Relaxed structures from a DFT study of the reaction N-GaCl2* + NH3 → N-GaCl(NH2)* + HCl (co-reactant's ligand exchange; following N-H* + GaCl3 → N-GaCl2* + HCl; the grafted Ga is bonded to one N and one NH2 of the surface) on GaN(10-10), with one NH2 on each top Ga and one H on each top N

They can include metastable forms, forms that only their symmetry keeps from distorting, and reference structures, such as a clean host or a free molecule. Many lattices were held, and may come from another functional. Learned potentials proposed many of the starting structures, and made any amorphous part.

A slab (1 Cl, 49 Ga, 37 H and 61 N atoms), relaxed in r2SCAN+rVV10 with the first 72 atoms held:
148
Lattice="10.8451 0 0 -4.9375 9.0948 0 0 0 30" pbc="T T F"
H 2.153 0.94 6
H 4.947 2.454 6.001
H 7.739 3.969 6
H -0.313 5.485 6.001
H 2.476 7.003 6
H 5.271 8.517 6.001
H 4.32 0.944 6.148
H 7.113 2.458 6.148
H -0.94 3.975 6.149
H 1.854 5.49 6.149
H 4.644 7.007 6.148
H -3.407 8.523 6.148
N 1.445 0.383 6.471
N 4.237 1.899 6.471
N 7.03 3.414 6.471
N -1.023 4.93 6.472
N 1.769 6.446 6.472
N 4.561 7.962 6.471
H 8.385 1.216 7.479
H 0.332 2.733 7.479
H 3.125 4.248 7.479
H 5.918 5.764 7.479
H -2.135 7.279 7.479
H 0.656 8.796 7.479
Ga 1.394 0.711 8.309
Ga 4.186 2.227 8.309
Ga 6.979 3.743 8.309
Ga -1.074 5.258 8.309
Ga 1.718 6.775 8.31
Ga 4.51 8.29 8.309
N 8.537 0.934 8.448
N 0.484 2.45 8.448
N 3.276 3.966 8.448
N 6.068 5.481 8.448
N -1.985 6.997 8.448
N 0.807 8.513 8.448
Ga 6.809 0.778 9.312
N 3.084 0.95 9.274
Ga -1.244 2.294 9.312
N 5.876 2.466 9.274
Ga 1.548 3.81 9.312
N 8.668 3.982 9.274
Ga 4.341 5.326 9.312
N 0.615 5.498 9.275
Ga -3.712 6.841 9.312
N 3.407 7.013 9.274
Ga -0.92 8.357 9.312
N 6.199 8.529 9.274
N 7.122 0.198 11.127
Ga 2.79 1.514 11.105
N -0.93 1.714 11.127
Ga 5.582 3.03 11.106
N 1.862 3.23 11.127
Ga 8.374 4.546 11.106
N 4.654 4.745 11.127
Ga 0.321 6.062 11.106
N -3.399 6.261 11.127
Ga 3.113 7.577 11.106
N -0.607 7.777 11.128
Ga 5.905 9.093 11.105
Ga 5.421 0.001 12.048
N 1.697 0.198 12.031
Ga 8.213 1.517 12.047
N 4.489 1.714 12.031
Ga 0.16 3.033 12.048
N 7.282 3.229 12.032
Ga 2.952 4.549 12.048
N -0.771 4.745 12.031
Ga 5.745 6.064 12.048
N 2.021 6.261 12.031
Ga -2.309 7.58 12.048
N 4.813 7.777 12.031
Ga 1.391 0.753 13.868
N 8.518 0.956 13.882
Ga 4.183 2.274 13.866
N 0.466 2.47 13.876
Ga 6.978 3.788 13.863
N 3.257 3.989 13.879
Ga -1.074 5.308 13.866
N 6.05 5.503 13.878
Ga 1.719 6.824 13.871
N -2.003 7.021 13.882
Ga 4.508 8.335 13.87
N 0.787 8.534 13.879
Ga 6.818 0.748 14.803
N 3.09 0.953 14.788
Ga -1.229 2.274 14.801
N 5.889 2.466 14.785
Ga 1.554 3.791 14.799
N 8.68 3.985 14.787
Ga 4.348 5.311 14.802
N 0.626 5.506 14.794
Ga 7.138 6.824 14.804
N 3.416 7.023 14.807
Ga -0.91 8.338 14.81
N 6.203 8.535 14.8
N 7.126 0.185 16.643
Ga 2.765 1.535 16.606
N -0.921 1.715 16.639
Ga 5.568 3.062 16.597
N 1.845 3.233 16.626
Ga 8.354 4.575 16.601
N 4.653 4.76 16.628
Ga 0.316 6.081 16.616
N -3.402 6.274 16.631
N -0.587 7.788 16.645
Ga 5.887 9.081 16.637
Ga 3.138 7.582 16.65
N 1.714 0.171 17.489
Ga 8.222 1.51 17.523
N 4.49 1.706 17.458
N 7.293 3.205 17.48
N -0.777 4.734 17.486
N 2.036 6.215 17.506
Ga 5.432 0.01 17.604
Ga 0.173 3.026 17.598
Ga 2.984 4.491 17.597
Ga 5.764 6.045 17.611
Ga -2.276 7.547 17.597
N 4.816 7.769 17.601
H 4.269 2.053 18.401
H 7.055 3.576 18.413
H -1.001 5.094 18.422
H 1.532 0.412 18.468
H 1.916 6.502 18.481
N 3.346 3.755 19.304
N 6.195 5.297 19.298
N 8.527 0.927 19.352
N 0.402 2.563 19.422
N -1.941 6.937 19.352
Ga 4.644 8.355 19.442
N 0.825 8.987 19.457
H 1.401 2.563 19.636
H 4.312 3.968 19.552
H 7.115 5.623 19.595
H -1.031 7.27 19.664
H 7.59 0.773 19.757
H 9.045 1.624 19.885
H 1.212 8.143 19.869
H 4.97 0.174 20.025
H 0.01 3.283 20.027
H 2.797 4.2 20.035
H 5.549 5.553 20.04
H -2.624 7.387 19.966
N -4.578 8.612 20.339
H 0.465 0.517 20.515
Cl 3.322 6.954 20.588
H 6.257 8.145 21.242

A slab (1 Cl, 49 Ga, 37 H and 61 N atoms), relaxed in r2SCAN+rVV10 with the first 72 atoms held:
148
Lattice="10.8451 0 0 -4.9375 9.0948 0 0 0 30" pbc="T T F"
H 2.153 0.94 6
H 4.947 2.454 6.001
H 7.739 3.969 6
H -0.313 5.485 6.001
H 2.476 7.003 6
H 5.271 8.517 6.001
H 4.32 0.944 6.148
H 7.113 2.458 6.148
H -0.94 3.975 6.149
H 1.854 5.49 6.149
H 4.644 7.007 6.148
H -3.407 8.523 6.148
N 1.445 0.383 6.471
N 4.237 1.899 6.471
N 7.03 3.414 6.471
N -1.023 4.93 6.472
N 1.769 6.446 6.472
N 4.561 7.962 6.471
H 8.385 1.216 7.479
H 0.332 2.733 7.479
H 3.125 4.248 7.479
H 5.918 5.764 7.479
H -2.135 7.279 7.479
H 0.656 8.796 7.479
Ga 1.394 0.711 8.309
Ga 4.186 2.227 8.309
Ga 6.979 3.743 8.309
Ga -1.074 5.258 8.309
Ga 1.718 6.775 8.31
Ga 4.51 8.29 8.309
N 8.537 0.934 8.448
N 0.484 2.45 8.448
N 3.276 3.966 8.448
N 6.068 5.481 8.448
N -1.985 6.997 8.448
N 0.807 8.513 8.448
Ga 6.809 0.778 9.312
N 3.084 0.95 9.274
Ga -1.244 2.294 9.312
N 5.876 2.466 9.274
Ga 1.548 3.81 9.312
N 8.668 3.982 9.274
Ga 4.341 5.326 9.312
N 0.615 5.498 9.275
Ga -3.712 6.841 9.312
N 3.407 7.013 9.274
Ga -0.92 8.357 9.312
N 6.199 8.529 9.274
N 7.122 0.198 11.127
Ga 2.79 1.514 11.105
N -0.93 1.714 11.127
Ga 5.582 3.03 11.106
N 1.862 3.23 11.127
Ga 8.374 4.546 11.106
N 4.654 4.745 11.127
Ga 0.321 6.062 11.106
N -3.399 6.261 11.127
Ga 3.113 7.577 11.106
N -0.607 7.777 11.128
Ga 5.905 9.093 11.105
Ga 5.421 0.001 12.048
N 1.697 0.198 12.031
Ga 8.213 1.517 12.047
N 4.489 1.714 12.031
Ga 0.16 3.033 12.048
N 7.282 3.229 12.032
Ga 2.952 4.549 12.048
N -0.771 4.745 12.031
Ga 5.745 6.064 12.048
N 2.021 6.261 12.031
Ga -2.309 7.58 12.048
N 4.813 7.777 12.031
Ga 1.392 0.753 13.87
N 8.519 0.954 13.881
Ga 4.183 2.275 13.866
N 0.465 2.468 13.876
Ga 6.981 3.787 13.864
N 3.252 3.986 13.88
Ga -1.071 5.306 13.868
N 6.05 5.502 13.879
Ga 1.72 6.823 13.868
N -2.004 7.02 13.884
Ga 4.513 8.336 13.869
N 0.787 8.533 13.877
Ga 6.817 0.749 14.799
N 3.092 0.954 14.792
Ga -1.229 2.27 14.802
N 5.889 2.466 14.784
Ga 1.55 3.788 14.805
N 8.681 3.983 14.785
Ga 4.347 5.307 14.799
N 0.632 5.508 14.793
Ga 7.139 6.821 14.81
N 3.421 7.022 14.796
Ga -0.909 8.338 14.808
N 6.208 8.534 14.805
N 7.122 0.186 16.637
Ga 2.768 1.526 16.611
N -0.922 1.7 16.637
Ga 5.572 3.063 16.597
N 1.834 3.213 16.638
Ga -2.482 4.572 16.605
N 4.639 4.749 16.626
Ga 0.321 6.089 16.619
N 7.434 6.268 16.643
Ga 3.137 7.584 16.631
N -0.588 7.796 16.641
Ga 5.889 9.073 16.645
N 1.724 0.155 17.5
Ga 8.218 1.509 17.523
N 4.491 1.716 17.477
N 7.296 3.204 17.477
N -0.761 4.733 17.46
N 2.044 6.231 17.496
Ga 5.432 0.011 17.603
Ga 0.143 3.022 17.605
Ga 2.958 4.496 17.583
Ga 5.747 6.029 17.609
Ga -2.267 7.523 17.601
N 4.819 7.765 17.596
H 4.334 2.09 18.42
H 7.099 3.603 18.41
H -0.986 5.131 18.389
H 1.554 0.409 18.477
H 1.969 6.505 18.483
N 3.23 3.843 19.341
N 6.06 5.226 19.288
N -1.771 6.813 19.276
N 8.527 0.935 19.353
Ga 4.432 8.269 19.421
N 0.062 2.672 19.455
H 2.496 3.165 19.545
N 0.828 8.953 19.458
H 5.278 4.645 19.589
H -1.088 7.416 19.727
H 7.604 0.866 19.799
H 9.136 1.648 19.781
H 1.133 8.051 19.812
H 0.552 1.888 19.875
H -2.54 6.713 19.929
H 4.995 0.177 20.036
H 0.244 3.493 20.023
H 3.075 4.585 20.02
H 6.323 5.831 20.058
N 3.27 7.087 20.32
Cl -4.499 8.567 20.559
H 3.834 6.326 20.691
H 2.891 7.553 21.143

A slab (1 Cl, 49 Ga, 37 H and 61 N atoms), relaxed in r2SCAN+rVV10 with the first 72 atoms held:
148
Lattice="10.8451 0 0 -4.9375 9.0948 0 0 0 30" pbc="T T F"
H 2.153 0.94 6
H 4.947 2.454 6.001
H 7.739 3.969 6
H -0.313 5.485 6.001
H 2.476 7.002 6
H 5.27 8.517 6.001
H 4.32 0.944 6.148
H 7.113 2.458 6.148
H -0.94 3.975 6.149
H 1.854 5.49 6.149
H 4.644 7.007 6.148
H -3.407 8.523 6.148
N 1.445 0.383 6.471
N 4.237 1.899 6.471
N 7.03 3.414 6.471
N -1.023 4.93 6.472
N 1.769 6.446 6.472
N 4.561 7.962 6.471
H 8.385 1.216 7.479
H 0.332 2.733 7.479
H 3.125 4.248 7.479
H 5.918 5.764 7.479
H -2.136 7.279 7.479
H 0.656 8.796 7.479
Ga 1.394 0.711 8.309
Ga 4.186 2.227 8.309
Ga 6.978 3.742 8.309
Ga -1.074 5.258 8.31
Ga 1.718 6.775 8.31
Ga 4.51 8.29 8.309
N 8.537 0.934 8.448
N 0.484 2.45 8.448
N 3.276 3.966 8.448
N 6.068 5.481 8.448
N -1.985 6.997 8.448
N 0.807 8.513 8.448
Ga 6.809 0.778 9.312
N 3.084 0.95 9.274
Ga -1.244 2.294 9.312
N 5.876 2.466 9.274
Ga 1.548 3.81 9.312
N 8.668 3.982 9.274
Ga 4.341 5.326 9.312
N 0.615 5.498 9.275
Ga -3.712 6.842 9.312
N 3.407 7.013 9.274
Ga -0.92 8.357 9.312
N 6.199 8.529 9.274
N 7.122 0.198 11.128
Ga 2.79 1.514 11.105
N -0.93 1.714 11.127
Ga 5.582 3.03 11.106
N 1.862 3.23 11.127
Ga 8.374 4.546 11.106
N 4.654 4.746 11.127
Ga 0.321 6.062 11.106
N -3.399 6.261 11.127
Ga 3.113 7.577 11.106
N -0.607 7.777 11.128
Ga 5.905 9.093 11.105
Ga 5.421 0.001 12.048
N 1.697 0.198 12.031
Ga 8.213 1.517 12.047
N 4.49 1.714 12.031
Ga 0.16 3.033 12.048
N 7.282 3.229 12.032
Ga 2.952 4.549 12.048
N -0.771 4.745 12.031
Ga 5.744 6.064 12.048
N 2.021 6.261 12.031
Ga -2.309 7.58 12.048
N 4.813 7.777 12.031
Ga 1.39 0.753 13.868
N 8.52 0.956 13.882
Ga 4.181 2.275 13.866
N 0.466 2.471 13.878
Ga 6.98 3.787 13.862
N 3.254 3.989 13.882
Ga -1.073 5.307 13.866
N 6.052 5.503 13.878
Ga 1.719 6.824 13.867
N -2.002 7.022 13.882
Ga 4.511 8.336 13.869
N 0.787 8.535 13.878
Ga 6.818 0.751 14.801
N 3.087 0.955 14.788
Ga -1.227 2.27 14.805
N 5.888 2.468 14.782
Ga 1.551 3.79 14.807
N 8.68 3.982 14.785
Ga 4.351 5.308 14.8
N 0.628 5.508 14.791
Ga -3.705 6.824 14.804
N 3.419 7.021 14.795
Ga -0.911 8.342 14.809
N 6.205 8.535 14.806
N 7.128 0.185 16.637
Ga 2.769 1.535 16.609
N -0.917 1.71 16.644
Ga 5.566 3.062 16.596
N 1.84 3.23 16.644
Ga 8.36 4.574 16.598
N 4.653 4.762 16.629
Ga 0.319 6.094 16.611
N -3.4 6.275 16.632
Ga 3.133 7.579 16.629
N -0.587 7.798 16.642
Ga 5.887 9.078 16.646
N 1.718 0.166 17.499
Ga 8.221 1.509 17.525
N 4.492 1.707 17.454
N 7.293 3.207 17.477
N -0.77 4.746 17.464
N 2.038 6.222 17.499
Ga 5.437 0.018 17.609
Ga 0.155 3.036 17.608
Ga 2.98 4.496 17.593
Ga 5.766 6.045 17.605
Ga -2.267 7.541 17.598
N 4.813 7.764 17.597
H 4.279 2.093 18.387
H 7.063 3.552 18.419
H -1.003 5.102 18.402
H 1.556 0.429 18.475
H 1.928 6.532 18.471
N 3.399 3.801 19.286
N 6.191 5.316 19.308
N -1.854 6.883 19.32
N 8.54 0.95 19.357
Ga 4.422 8.27 19.423
N 0.088 2.736 19.466
H 7.164 5.535 19.527
N 0.834 8.976 19.454
H -0.945 7.242 19.608
H 4.287 4.084 19.69
H 7.623 0.907 19.817
H 9.168 1.651 19.777
H 1.33 8.162 19.814
H 0.661 2.015 19.892
H 4.964 0.063 20.04
H 0.215 3.587 20.005
H 2.682 3.74 19.996
H -2.512 7.203 20.026
H 5.665 5.719 20.08
H 3.409 6.106 20.112
N 3.2 7.095 20.235
Cl -4.562 8.636 20.617
H 3.131 7.251 21.237

A slab (1 Cl, 49 Ga, 37 H and 61 N atoms), relaxed in r2SCAN+rVV10 with the first 72 atoms held:
148
Lattice="10.8451 0 0 -4.9375 9.0948 0 0 0 30" pbc="T T F"
H 2.153 0.94 6
H 4.947 2.454 6.001
H 7.739 3.969 6
H -0.313 5.485 6.001
H 2.476 7.002 6
H 5.27 8.517 6.001
H 4.32 0.944 6.148
H 7.113 2.458 6.148
H -0.94 3.975 6.149
H 1.854 5.49 6.149
H 4.644 7.007 6.148
H -3.407 8.523 6.148
N 1.445 0.383 6.471
N 4.237 1.899 6.471
N 7.03 3.414 6.471
N -1.023 4.93 6.472
N 1.769 6.446 6.472
N 4.561 7.962 6.471
H 8.385 1.216 7.479
H 0.332 2.733 7.479
H 3.125 4.248 7.479
H 5.918 5.764 7.479
H -2.136 7.279 7.479
H 0.656 8.796 7.479
Ga 1.394 0.711 8.309
Ga 4.186 2.227 8.309
Ga 6.978 3.742 8.309
Ga -1.074 5.258 8.31
Ga 1.718 6.775 8.31
Ga 4.51 8.29 8.309
N 8.537 0.934 8.448
N 0.484 2.45 8.448
N 3.276 3.966 8.448
N 6.068 5.481 8.448
N -1.985 6.997 8.448
N 0.807 8.513 8.448
Ga 6.809 0.778 9.312
N 3.084 0.95 9.274
Ga -1.244 2.294 9.312
N 5.876 2.466 9.274
Ga 1.548 3.81 9.312
N 8.668 3.982 9.274
Ga 4.341 5.326 9.312
N 0.615 5.498 9.275
Ga -3.712 6.842 9.312
N 3.407 7.013 9.274
Ga -0.92 8.357 9.312
N 6.199 8.529 9.274
N 7.122 0.198 11.128
Ga 2.79 1.514 11.105
N -0.93 1.714 11.127
Ga 5.582 3.03 11.106
N 1.862 3.23 11.127
Ga 8.374 4.546 11.106
N 4.654 4.746 11.127
Ga 0.321 6.062 11.106
N -3.399 6.261 11.127
Ga 3.113 7.577 11.106
N -0.607 7.777 11.128
Ga 5.905 9.093 11.105
Ga 5.421 0.001 12.048
N 1.697 0.198 12.031
Ga 8.213 1.517 12.047
N 4.49 1.714 12.031
Ga 0.16 3.033 12.048
N 7.282 3.229 12.032
Ga 2.952 4.549 12.048
N -0.771 4.745 12.031
Ga 5.744 6.064 12.048
N 2.021 6.261 12.031
Ga -2.309 7.58 12.048
N 4.813 7.777 12.031
Ga 1.391 0.754 13.867
N 8.518 0.955 13.881
Ga 4.182 2.274 13.868
N 0.465 2.47 13.876
Ga 6.979 3.787 13.863
N 3.255 3.99 13.884
Ga -1.073 5.307 13.866
N 6.049 5.502 13.879
Ga 1.72 6.823 13.871
N -2.002 7.021 13.881
Ga 4.507 8.335 13.868
N 0.788 8.534 13.877
Ga 6.816 0.75 14.801
N 3.087 0.953 14.789
Ga -1.229 2.272 14.8
N 5.888 2.469 14.783
Ga 1.551 3.788 14.806
N 8.681 3.984 14.785
Ga 4.348 5.311 14.808
N 0.627 5.506 14.793
Ga -3.705 6.823 14.801
N 3.418 7.023 14.805
Ga -0.909 8.341 14.806
N 6.204 8.533 14.796
N 7.125 0.185 16.638
Ga 2.766 1.53 16.614
N -0.924 1.708 16.638
Ga 5.564 3.062 16.599
N 1.834 3.225 16.638
Ga 8.356 4.572 16.6
N 4.652 4.764 16.641
Ga 0.321 6.088 16.614
N -3.397 6.274 16.629
Ga 3.137 7.585 16.645
N -0.582 7.793 16.639
Ga 5.887 9.078 16.63
N 1.709 0.163 17.494
Ga 8.214 1.511 17.522
N 4.492 1.705 17.453
N 7.292 3.208 17.477
N -0.771 4.743 17.478
N 2.04 6.218 17.501
Ga 5.433 0.018 17.604
Ga 0.151 3.025 17.602
Ga 2.977 4.486 17.6
Ga 5.769 6.049 17.609
Ga -2.269 7.548 17.585
N 4.817 7.771 17.598
H 4.27 2.108 18.381
H 7.063 3.583 18.411
H -1 5.082 18.42
H 1.521 0.377 18.481
H 1.922 6.5 18.478
N 3.328 3.686 19.27
N 6.256 5.357 19.298
N -1.86 6.953 19.337
N 8.534 0.949 19.353
Ga 4.609 8.374 19.423
N 0.107 2.667 19.458
N 0.83 8.991 19.455
H 7.186 5.665 19.582
H -0.902 7.231 19.55
H 7.609 0.835 19.791
H 9.104 1.683 19.792
H 0.715 1.93 19.804
H 2.48 3.553 19.812
H 3.963 4.222 19.851
H 1.237 8.161 19.875
H 4.979 0.181 20.026
H 0.268 3.492 20.027
H -2.421 7.453 20.022
H 5.622 5.526 20.07
N -4.609 8.704 20.318
Cl 3.313 6.939 20.564
H 6.566 7.82 20.699
H 0.149 0.193 21.133
